Within r2SCAN meta-GGA, Cu3Sn (P63/mmc) is found to have a free-carrier plasma energy without interband screening of 7.35 eV, a lowest plasmon frequency of 14.66 eV, a plasmonic FOM (−Re ε/Im ε) at 633 nm of 0.09, a solar absorptance at zero transmittance of 30 %, a light transmittance τ<sub>v</sub> of a 10 nm layer of 19 % and a width of the photon-energy range with hyperbolic dispersion of 0.00 eV. HfAu4Zn3 (P4/mmm) was studied in r2SCAN meta-GGA, where its free-carrier plasma energy without interband screening equals 6.31 eV, its minimum unscreened ħω_p over polarizations equals 6.14 eV, its lowest plasmon frequency equals 12.33 eV, its plasmonic FOM (−Re ε/Im ε) at 633 nm equals 0.51, its solar absorptance at zero transmittance equals 31 % and its light transmittance τ<sub>v</sub> of a 10 nm layer equals 29 %. Within r2SCAN meta-GGA, ScNi4Si (Cmmm) is found to have a free-carrier plasma energy without interband screening of 4.54 eV, a minimum unscreened ħω_p over polarizations of 4.12 eV, a lowest plasmon frequency of 16.27 eV, a plasmonic FOM (−Re ε/Im ε) at 633 nm of 0.40, a solar absorptance at zero transmittance of 35 % and a light transmittance τ<sub>v</sub> of a 10 nm layer of 28 %. Within r2SCAN meta-GGA, Ni<sub>4</sub>MgSc<sub>5</sub> (P4/mmm) is found to have a free-carrier plasma energy without interband screening of 5.16 eV, a minimum unscreened ħω_p over polarizations of 4.82 eV, a lowest plasmon frequency of 12.99 eV, a plasmonic FOM (−Re ε/Im ε) at 633 nm of 0.07, a solar absorptance at zero transmittance of 41 % and a light transmittance τ<sub>v</sub> of a 10 nm layer of 42 %. BiSnAg<sub>2</sub> (P4/mmm) was studied in r2SCAN meta-GGA, where its free-carrier plasma energy without interband screening equals 7.07 eV, its minimum unscreened ħω_p over polarizations equals 6.46 eV, its lowest plasmon frequency equals 11.13 eV, its plasmonic FOM (−Re ε/Im ε) at 633 nm equals 0.90, its solar absorptance at zero transmittance equals 24 % and its light transmittance τ<sub>v</sub> of a 10 nm layer equals 23 %. Within r2SCAN meta-GGA, Pt9Sn2Sb (P4/mmm) is found to have a free-carrier plasma energy without interband screening of 2.60 eV, a minimum unscreened ħω_p over polarizations of 2.23 eV, a lowest plasmon frequency of 22.31 eV, a solar absorptance at zero transmittance of 45 %, a light transmittance τ<sub>v</sub> of a 10 nm layer of 10 % and a width of the photon-energy range with hyperbolic dispersion of 0.00 eV. CaAu3AlSn (C2/c) was studied in r2SCAN meta-GGA, where its free-carrier plasma energy without interband screening equals 3.98 eV, its minimum unscreened ħω_p over polarizations equals 3.02 eV, its lowest plasmon frequency equals 10.63 eV, its plasmonic FOM (−Re ε/Im ε) at 633 nm equals 0.72, its solar absorptance at zero transmittance equals 30 % and its light transmittance τ<sub>v</sub> of a 10 nm layer equals 23 %. Within r2SCAN meta-GGA, Y<sub>4</sub>CaS<sub>4</sub> (C2/m) is found to have a free-carrier plasma energy without interband screening of 2.82 eV, a minimum unscreened ħω_p over polarizations of 2.45 eV, a lowest plasmon frequency of 12.66 eV, a plasmonic FOM (−Re ε/Im ε) at 633 nm of 0.69, a solar absorptance at zero transmittance of 47 % and a light transmittance τ<sub>v</sub> of a 10 nm layer of 54 %. Within r2SCAN meta-GGA, Sn<sub>7</sub>Pt<sub>2</sub>Ba<sub>3</sub> (Cmmm) is found to have a free-carrier plasma energy without interband screening of 3.76 eV, a minimum unscreened ħω_p over polarizations of 2.58 eV, a lowest plasmon frequency of 11.71 eV, a plasmonic FOM (−Re ε/Im ε) at 633 nm of 0.29, a solar absorptance at zero transmittance of 41 % and a light transmittance τ<sub>v</sub> of a 10 nm layer of 31 %. Within r2SCAN meta-GGA, PtSb2 (Pnnm) is found to have a free-carrier plasma energy without interband screening of 2.89 eV, a minimum unscreened ħω_p over polarizations of 2.59 eV, a lowest plasmon frequency of 17.40 eV, a solar absorptance at zero transmittance of 48 %, a light transmittance τ<sub>v</sub> of a 10 nm layer of 14 % and a width of the photon-energy range with hyperbolic dispersion of 0.00 eV. Within r2SCAN meta-GGA, CuPt<sub>6</sub>W (P4/mmm) is found to have a free-carrier plasma energy without interband screening of 3.63 eV, a minimum unscreened ħω_p over polarizations of 3.37 eV, a solar absorptance at zero transmittance of 32 %, a light transmittance τ<sub>v</sub> of a 10 nm layer of 7 %, a width of the photon-energy range with hyperbolic dispersion of 0.00 eV and an average interband ε₂ between 800 and 2500 nm of 56. Within r2SCAN meta-GGA, Zr3GeO (Cmcm) is found to have a free-carrier plasma energy without interband screening of 3.01 eV, a minimum unscreened ħω_p over polarizations of 2.03 eV, a lowest plasmon frequency of 17.28 eV, a solar absorptance at zero transmittance of 45 %, a light transmittance τ<sub>v</sub> of a 10 nm layer of 24 % and a width of the photon-energy range with hyperbolic dispersion of 0.00 eV. SnSrP (P4/nmm) was studied in r2SCAN+rVV10, where its free-carrier plasma energy without interband screening equals 4.15 eV, its minimum unscreened ħω_p over polarizations equals 1.83 eV, its lowest plasmon frequency equals 12.67 eV, its solar absorptance at zero transmittance equals 55 %, its light transmittance τ<sub>v</sub> of a 10 nm layer equals 42 % and its width of the photon-energy range with hyperbolic dispersion equals 0.57 eV. AuNi<sub>3</sub>P<sub>8</sub> (R-3) was studied in r2SCAN meta-GGA, where its free-carrier plasma energy without interband screening equals 3.02 eV, its lowest plasmon frequency equals 21.04 eV, its solar absorptance at zero transmittance equals 47 %, its light transmittance τ<sub>v</sub> of a 10 nm layer equals 13 %, its width of the photon-energy range with hyperbolic dispersion equals 0.00 eV and its average interband ε₂ between 800 and 2500 nm equals 11. Within r2SCAN meta-GGA, SnAu<sub>6</sub>CuBa<sub>2</sub> (C2/m) is found to have a free-carrier plasma energy without interband screening of 3.63 eV, a minimum unscreened ħω_p over polarizations of 2.62 eV, a plasmonic FOM (−Re ε/Im ε) at 633 nm of 0.34, a solar absorptance at zero transmittance of 40 %, a light transmittance τ<sub>v</sub> of a 10 nm layer of 33 % and a width of the photon-energy range with hyperbolic dispersion of 0.00 eV. Within r2SCAN meta-GGA, MgYSi (P-62m) is found to have a free-carrier plasma energy without interband screening of 1.95 eV, a minimum unscreened ħω_p over polarizations of 1.64 eV, a lowest plasmon frequency of 14.18 eV, a solar absorptance at zero transmittance of 52 %, a light transmittance τ<sub>v</sub> of a 10 nm layer of 21 % and a width of the photon-energy range with hyperbolic dispersion of 0.00 eV. IrRh<sub>2</sub>S<sub>6</sub> (C2/m) was studied in r2SCAN meta-GGA, where its free-carrier plasma energy without interband screening equals 1.76 eV, its minimum unscreened ħω_p over polarizations equals 1.33 eV, its lowest plasmon frequency equals 22.86 eV, its interband absorption edge equals 0.38 eV, its solar absorptance at zero transmittance equals 55 % and its light transmittance τ<sub>v</sub> of a 10 nm layer equals 22 %. SnNi<sub>4</sub>Sr<sub>2</sub>As<sub>3</sub> (P-4m2) was studied in r2SCAN meta-GGA, where its free-carrier plasma energy without interband screening equals 4.02 eV, its minimum unscreened ħω_p over polarizations equals 2.92 eV, its lowest plasmon frequency equals 15.01 eV, its plasmonic FOM (−Re ε/Im ε) at 633 nm equals 0.38, its solar absorptance at zero transmittance equals 45 % and its light transmittance τ<sub>v</sub> of a 10 nm layer equals 49 %. Within r2SCAN+rVV10, Bi<sub>2</sub>PtPdBa (P2<sub>1</sub>/m) is found to have a free-carrier plasma energy without interband screening of 3.89 eV, a minimum unscreened ħω_p over polarizations of 2.29 eV, a lowest plasmon frequency of 11.09 eV, a plasmonic FOM (−Re ε/Im ε) at 633 nm of 0.12, a solar absorptance at zero transmittance of 44 % and a light transmittance τ<sub>v</sub> of a 10 nm layer of 42 %. Ag<sub>3</sub>La (P6<sub>3</sub>/mmc) was studied in r2SCAN meta-GGA, where its free-carrier plasma energy without interband screening equals 3.89 eV, its minimum unscreened ħω_p over polarizations equals 3.80 eV, its lowest plasmon frequency equals 9.51 eV, its plasmonic FOM (−Re ε/Im ε) at 633 nm equals 1.1, its solar absorptance at zero transmittance equals 36 % and its light transmittance τ<sub>v</sub> of a 10 nm layer equals 41 %. GaCd<sub>2</sub>Pt<sub>3</sub> (R-3m) was studied in r2SCAN meta-GGA, where its free-carrier plasma energy without interband screening equals 4.40 eV, its minimum unscreened ħω_p over polarizations equals 3.52 eV, its lowest plasmon frequency equals 13.26 eV, its plasmonic FOM (−Re ε/Im ε) at 633 nm equals 0.11, its solar absorptance at zero transmittance equals 41 % and its light transmittance τ<sub>v</sub> of a 10 nm layer equals 22 %. Within r2SCAN meta-GGA, GaMn<sub>3</sub>C (Pm-3m) is found to have a free-carrier plasma energy without interband screening of 2.28 eV, a lowest plasmon frequency of 16.12 eV, a solar absorptance at zero transmittance of 48 %, a light transmittance τ<sub>v</sub> of a 10 nm layer of 25 % and an average interband ε₂ between 800 and 2500 nm of 27. Zr<sub>4</sub>BaS<sub>8</sub> (R-3m) was studied in r2SCAN+rVV10, where its free-carrier plasma energy without interband screening equals 2.68 eV, its minimum unscreened ħω_p over polarizations equals 0.70 eV, its lowest plasmon frequency equals 1.34 eV, its optical transparency window width ΔE above the plasmon equals 0.90 eV, its solar absorptance at zero transmittance equals 69 % and its light transmittance τ<sub>v</sub> of a 10 nm layer equals 76 %. Sn<sub>3</sub>GaAg (C2/m) was studied in r2SCAN meta-GGA, where its free-carrier plasma energy without interband screening equals 4.63 eV, its minimum unscreened ħω_p over polarizations equals 4.20 eV, its lowest plasmon frequency equals 12.75 eV, its plasmonic FOM (−Re ε/Im ε) at 633 nm equals 0.54, its solar absorptance at zero transmittance equals 27 % and its light transmittance τ<sub>v</sub> of a 10 nm layer equals 14 %.